compound & symmetry & functional & formation energy [eV per atom] \\
\hline
monoclinic indium orthovanadate & C2/m & PBEsol & -2.07 \\